First-principles data

We ran B3LYP-D4/C-PCM on the second transition state in the aqueous oxidation of the Si-Si bond of SiF3-SiH3 (a cluster model of silicon) by peracetic acid with HF (3 further explicit waters, etchant at 1 mol/L, its parts already together, multistep oxidation; at this point: Si-O forms, Si-Si breaks and O-O breaks) and found that its Si-Si distance (bond to the leaving group) is 2.420 Å and its magnitude of the imaginary frequency is 431 cm-1.

We ran B3LYP-D4/C-PCM on aqueous SiF3-Si(SiH3)2GeH3 (before any attack on the bond shown by the dash) and found that its Si-Si distance (bond to the leaving group) is 2.313 Å.

When the second intermediate in the aqueous oxidation of the Si-Si bond of SiF3-SiH3 (a cluster model of silicon) by H2O2 with F⁻ (3 further explicit waters, etchant at 1 mol/L, its parts already together, multistep oxidation; at this point: adduct) is calculated with B3LYP-D4/C-PCM, the Si-Si distance (bond to the leaving group) is 2.397 Å, the Si-O distance (new bond) is 1.832 Å and the angle between the new bond and the bond to the leaving group is 86 degrees.

We ran B3LYP-D4/C-PCM on TS1 for aqueous H$_2$O$_2$ oxidation of the Si-Si bond in the silicon cluster SiH(SiH$_3$)$_2$-SiH$_3$ (6 further explicit waters, etchant at 1 mol/L, multistep oxidation; at this point: Si-O forms and 2 H transfers) and found that its Si-Si distance (bond to the leaving group) is 2.352 Å and its magnitude of the imaginary frequency is 554 cm-1.

We ran B3LYP-D4/C-PCM on the first intermediate in the aqueous cleavage of the Si-Si bond of Si(OH)F-Si on an edge of a ten-atom cage cut from silicon and capped with H, as on a (100) face (a cluster model of silicon) by acid hydrolysis with H3O⁺ (3 further explicit waters, etchant at 1 mol/L, associative path; at this point: adduct) and found that its Si-Si distance (bond to the leaving group) is 2.354 Å.

When the second transition state in the aqueous oxidation of the Si-Si bond of SiF3-Si(SiH3)(GeH3)2 (a cluster model of SiGe) by peracetic acid (3 further explicit waters, etchant at 1 mol/L, multistep oxidation; at this point: Si-O forms, Si-Si breaks, O-O breaks and H transfer) is calculated with B3LYP-D4/C-PCM, the Si-Si distance (bond to the leaving group) is 2.416 Å and the magnitude of the imaginary frequency is 415 cm-1.

We ran B3LYP-D4/C-PCM on transition state 3 for the NH$_2$O⁻-mediated scission of the Si–Si bond in SiH(SiH$_3$)F–SiH$_3$ (model cluster for Si) in water (3 further explicit waters, etchant at 1 mol/L, associative path; at this point: Si-O forms) and found that its Si-Si distance (bond to the leaving group) is 5.293 Å, its magnitude of the imaginary frequency is 51 cm-1, its Si-O distance (forming bond) is 3.348 Å and its angle between the forming bond and the bond to the leaving group is 40 degrees.

When the first transition state in the aqueous cleavage of the Si-Si bond of Si(OH)3-SiH2PH2 (a cluster model of phosphorus-doped silicon) by HF (3 further explicit waters, etchant at 1 mol/L, associative path; at this point: Si-F forms) is calculated with B3LYP-D4/C-PCM, the Si-Si distance (bond to the leaving group) is 2.332 Å, the magnitude of the imaginary frequency is 150 cm-1, the Si-F distance (forming bond) is 2.207 Å and the angle between the forming bond and the bond to the leaving group is 77 degrees.

We ran B3LYP-D4/C-PCM on the second transition state in the aqueous cleavage of the Si-Si bond of SiH(OH)-SiH2 in the ring SiH(OH)(SiH2)5 (a cluster model of amorphous silicon) by water (3 further explicit waters, in pure water, direct path with no adduct; at this point: 2 H transfers) and found that its Si-Si distance (bond to the leaving group) is 4.190 Å and its magnitude of the imaginary frequency is 933 cm-1.

We ran B3LYP-D4/C-PCM on the intermediate in the aqueous cleavage of the Si-Si bond of Si(SiH3)2F-SiH3 (a cluster model of silicon) by acid hydrolysis with H3O⁺ (3 further explicit waters, etchant at 1 mol/L, associative path; at this point: adduct) (remark: a structure keeps a stray imaginary mode) and found that its Si-Si distance (bond to the leaving group) is 2.346 Å, its Si-O distance (new bond) is 2.051 Å and its angle between the new bond and the bond to the leaving group is 90 degrees.

We ran B3LYP-D4/C-PCM on the first transition state in the aqueous cleavage of the Si-Si bond of Si(OH)3-Si(SiH3)3 (a cluster model of silicon) by F⁻ (3 further explicit waters, etchant at 1 mol/L, associative path; at this point: Si-F forms) and found that its Si-Si distance (bond to the leaving group) is 2.340 Å, its magnitude of the imaginary frequency is 139 cm-1, its Si-F distance (forming bond) is 2.188 Å and its angle between the forming bond and the bond to the leaving group is 77 degrees.

When the third transition state in the aqueous cleavage of the Si-Si bond of SiH2(SiH3)-SiH3 (a cluster model of silicon) by F⁻ (2 further explicit waters, etchant at 1 mol/L, associative path; at this point: Si-O forms and H transfer) is calculated with B3LYP-D4/C-PCM, the Si-Si distance (bond to the leaving group) is 4.282 Å, the magnitude of the imaginary frequency is 644 cm-1, the Si-O distance (forming bond) is 2.123 Å and the angle between the forming bond and the bond to the leaving group is 43 degrees.

When the first intermediate in the aqueous cleavage of the Si-Si bond of SiH(SiH3)2-SiH3 (a cluster model of silicon) by F⁻ (2 further explicit waters, etchant at 1 mol/L, associative path; at this point: adduct) is calculated with B3LYP-D4/C-PCM, the Si-Si distance (bond to the leaving group) is 2.341 Å, the Si-F distance (new bond) is 1.886 Å and the angle between the new bond and the bond to the leaving group is 92 degrees.

We ran B3LYP-D4/C-PCM on the intermediate in the aqueous oxidation of the Si-Si bond of SiH3-SiH3 (a cluster model of silicon) by H2O2 with HCl (3 further explicit waters, etchant at 1 mol/L, its parts already together, multistep oxidation; at this point: adduct) and found that its Si-Si distance (bond to the leaving group) is 2.349 Å, its Si-O distance (new bond) is 2.147 Å and its angle between the new bond and the bond to the leaving group is 86 degrees.

When transition state 2 in the cleavage of the Si-Si bond of Si(SiH$_3$)F$_2$-SiH$_3$, a cluster model of Si, by H2O in aqueous solution (4 further explicit waters, in pure water, associative path; at this point: Si-Si breaks and H transfer) is calculated with B3LYP-D4/C-PCM, the Si-Si distance (bond to the leaving group) is 3.422 Å and the magnitude of the imaginary frequency is 74 cm-1.

We ran B3LYP-D4/C-PCM on the second transition state for aqueous HF cleaving the Si-Si bond of the Si model cluster SiH(SiH$_3$)$_2$-SiH$_3$ (1 further explicit water, etchant at 1 mol/L, associative path; at this point: Si-Si breaks and H transfer) and found that its Si-Si distance (bond to the leaving group) is 2.886 Å and its magnitude of the imaginary frequency is 216 cm-1.

We ran B3LYP-D4/C-PCM on the second transition state in the aqueous oxidation of the Si-Si bond of SiF3-Si(SiH3)(GeH3)2 (a cluster model of SiGe) by H2O2 (3 further explicit waters, etchant at 1 mol/L, multistep oxidation; at this point: 2 Si-O bonds form, Si-Si breaks, O-O breaks and H transfer) and found that its Si-Si distance (bond to the leaving group) is 2.453 Å, its magnitude of the imaginary frequency is 479 cm-1, its Si-O distance (forming bond) is 2.872 Å and its angle between the forming bond and the bond to the leaving group is 101 degrees.

We ran B3LYP-D4/C-PCM on the first transition state in the aqueous oxidation of the Si-Si bond of SiF3-SiH2BH3⁻ (a cluster model of boron-doped silicon) by H2O2 (3 further explicit waters, etchant at 1 mol/L, multistep oxidation; at this point: Si-O forms and H transfer) and found that its Si-Si distance (bond to the leaving group) is 2.355 Å, its magnitude of the imaginary frequency is 460 cm-1, its Si-O distance (forming bond) is 1.972 Å and its angle between the forming bond and the bond to the leaving group is 94 degrees.

When the first transition state in the aqueous cleavage of the Si-Si bond of Si(OH)3-Si(GeH3)3 (a cluster model of SiGe) by HF (3 further explicit waters, etchant at 1 mol/L, associative path; at this point: Si-F forms and H transfer) is calculated with B3LYP-D4/C-PCM, the Si-Si distance (bond to the leaving group) is 2.337 Å, the magnitude of the imaginary frequency is 155 cm-1, the Si-F distance (forming bond) is 2.202 Å and the angle between the forming bond and the bond to the leaving group is 81 degrees.

We ran B3LYP-D4/C-PCM on the first transition state in the aqueous cleavage of the Si-Si bond of Si(OH)2-Si on an edge of a ten-atom cage cut from silicon and capped with H, as on a (100) face (a cluster model of silicon) by NH2O⁻ (3 further explicit waters, etchant at 1 mol/L, associative path; at this point: Si-O forms) and found that its Si-Si distance (bond to the leaving group) is 2.358 Å, its magnitude of the imaginary frequency is 117 cm-1, its Si-O distance (forming bond) is 2.468 Å and its angle between the forming bond and the bond to the leaving group is 81 degrees.

When the first transition state in the aqueous oxidation of the Si-Si bond of Si(OH)F-Si on an edge of a ten-atom cage cut from silicon and capped with H, as on a (100) face (a cluster model of silicon) by H2O2 with NH3 (3 further explicit waters, etchant at 1 mol/L, its parts already together, multistep oxidation; at this point: Si-O forms and H transfer) is calculated with B3LYP-D4/C-PCM, the Si-Si distance (bond to the leaving group) is 2.356 Å, the magnitude of the imaginary frequency is 83 cm-1, the Si-O distance (forming bond) is 2.386 Å and the angle between the forming bond and the bond to the leaving group is 82 degrees.

We ran B3LYP-D4/C-PCM on the first intermediate in the aqueous cleavage of the Si-Si bond of Si(OH)2-Si on an edge of a ten-atom cage cut from silicon and capped with H, as on a (100) face (a cluster model of silicon) by HF2⁻ with NH4⁺ (3 further explicit waters, etchant at 1 mol/L, its parts already together, associative path; at this point: adduct) and found that its Si-Si distance (bond to the leaving group) is 2.368 Å, its Si-F distance (new bond) is 1.805 Å and its angle between the new bond and the bond to the leaving group is 88 degrees.

When the first transition state in the aqueous cleavage of the Si-Si bond of SiF3-SiH2OH (a cluster model of silicon) by HF2⁻ (3 further explicit waters, etchant at 1 mol/L, associative path; at this point: Si-F forms) is calculated with B3LYP-D4/C-PCM, the Si-Si distance (bond to the leaving group) is 2.345 Å, the magnitude of the imaginary frequency is 135 cm-1, the Si-F distance (forming bond) is 2.259 Å and the angle between the forming bond and the bond to the leaving group is 79 degrees.

When the first intermediate in the aqueous cleavage of the Si-Si bond of SiH2-Si on an edge of a ten-atom cage cut from silicon and capped with H, as on a (100) face (a cluster model of silicon) by HF (3 further explicit waters, etchant at 1 mol/L, associative path; at this point: adduct) is calculated with B3LYP-D4/C-PCM, the Si-Si distance (bond to the leaving group) is 2.478 Å, the Si-F distance (new bond) is 1.878 Å and the angle between the new bond and the bond to the leaving group is 173 degrees.

When the transition state of the gas-phase oxidative addition Rh(C2H4)2(acac) + Si2H6 → Rh(C2H4)2(SiH3)2(acac) (singlet path; acac: acetylacetonate) is calculated with ωB97X-D3(BJ), the Si-Si distance (breaking bond) is 2.41 Å, the Si-Si Mayer bond order (breaking bond) is 0.82, the Rh-Si distance (shorter forming bond) is 2.70 Å, the Rh-Si Mayer bond order (shorter forming bond) is 0.32, the Rh-Si distance (longer forming bond) is 2.87 Å and the Rh-Si Mayer bond order (longer forming bond) is 0.21.

When the third transition state in the aqueous cleavage of the Si-Si bond of SiH2(NH2)-SiH3 (a cluster model of silicon-rich nitride) by HF (3 further explicit waters, etchant at 1 mol/L, associative path; at this point: Si-Si breaks) is calculated with B3LYP-D4/C-PCM, the Si-Si distance (bond to the leaving group) is 3.207 Å and the magnitude of the imaginary frequency is 88 cm-1.

We ran B3LYP-D4/C-PCM on the third intermediate in the aqueous cleavage of the Si-Si bond of SiF2-Si on an edge of a ten-atom cage cut from silicon and capped with H, as on a (100) face (a cluster model of silicon) by NH2O⁻ (3 further explicit waters, etchant at 1 mol/L, associative path; at this point: adduct) and found that its Si-Si distance (bond to the leaving group) is 2.482 Å.

We ran B3LYP-D4/C-PCM on the third transition state in the aqueous cleavage of the Si-Si bond of SiF3-SiF3 (a cluster model of silicon) by HF (3 further explicit waters, etchant at 1 mol/L, associative path; at this point: Si-O forms and H transfer) and found that its Si-Si distance (bond to the leaving group) is 3.952 Å, its magnitude of the imaginary frequency is 588 cm-1, its Si-O distance (forming bond) is 2.698 Å and its angle between the forming bond and the bond to the leaving group is 83 degrees.

We ran B3LYP-D4/C-PCM on the second transition structure for HO$_2$⁻ oxidation of the Si-Si bond in water, SiF$_3$-SiH(SiH$_3$)$_2$ cluster model of silicon (3 further explicit waters, etchant at 1 mol/L, multistep oxidation; at this point: Si-O forms, Si-Si breaks, O-O breaks and H transfer) and found that its Si-Si distance (bond to the leaving group) is 2.495 Å and its magnitude of the imaginary frequency is 465 cm-1.

When the transition state in the aqueous oxidation of the Si-Si bond of Si(OH)2-Si on an edge of a ten-atom cage cut from silicon and capped with H, as on a (100) face (a cluster model of silicon) by ClO⁻ (3 further explicit waters, etchant at 1 mol/L, one-step oxidation; at this point: 2 Si-O bonds form, Si-Si breaks and O-Cl breaks) is calculated with B3LYP-D4/C-PCM, the Si-Si distance (bond to the leaving group) is 2.363 Å, the magnitude of the imaginary frequency is 134 cm-1, the Si-O distance (forming bond) is 2.298 Å and the angle between the forming bond and the bond to the leaving group is 78 degrees.